monoclinic TiVB2 (titanium vanadium boride) (space group P2_1/c), 2 + 2 superlattice by DFT (r2SCAN) → average nearest-neighbor distance around Ti (CN = 7) 2.328 angstrom, average nearest-neighbor distance around V (CN = 7) 2.308 angstrom